DFT results

3C-SiC, vanadium substituting for C, q = +1, spin moment 2 μB, V relaxed off-site into an interstitial-vacancy-like configuration, without phonon-carrier scattering | r2SCAN + T-matrix and Boltzmann transport (remark: this method missed its lab check on dopants that give free carriers; the defect's scattering is probably a little low; leaves out scattering by the defect's spin or reorientation; may not be converged in the phonon mesh) | lattice thermal conductivity at room temperature for a defect concentration of 1 × 10¹⁷ cm⁻³: 501 W m⁻¹ K⁻¹ | lattice thermal conductivity κ_L (300 K, 1e18 defects/cm³): 471 W m⁻¹ K⁻¹ | κ_L at room temperature with 1 × 10¹⁹ defects/cm³: 346 W m⁻¹ K⁻¹ | lattice thermal conductivity at room temperature for a defect concentration of 1 × 10²⁰ cm⁻³: 167 W m⁻¹ K⁻¹